orthorhombic Co2Si3O8 (I2_12_12_1, #24) by DFT-r2SCAN -> density ρ 3.29 g/cm³, decomposition energy ΔE_d (compound minus competing phases) 73 meV atom⁻¹, atomization energy per atom 5.94 eV per atom
tetragonal MgAl2Te4 (I-4, #82) by G0W0@r2SCAN -> calculated E_g,dir − E_g (G0W0, no excitonic effects) 0.00 eV
tetragonal FeRhAl2 (P4/mmm, #123) by DFT-r2SCAN -> density ρ 6.83 g/cm³, decomposition energy ΔE_d (compound minus competing phases) 35 meV atom⁻¹, atomization energy per atom 4.99 eV per atom, N(E_F) 0.17 per eV per atom
monoclinic Mo3O4(OH)2 (P2_1/c, #14) by r2SCAN+U -> net magnetic moment μ 0.00 μ_B/atom
Bi2ZnZrO6 (P21) by r2SCAN+rVV10 -> average volume per atom 13.9 Å³/atom
rhombohedral ZrFe2Cu (R3m, #160) by DFT-r2SCAN -> heat of formation -0.10 eV per atom
Mn2SiSe4 (Pnma) by r2SCAN+rVV10 -> net magnetic moment μ 0.00 μ_B/atom
Cs5Ge2TeS6 (C2/m) by DFT-r2SCAN -> heat of formation -1.11 eV per atom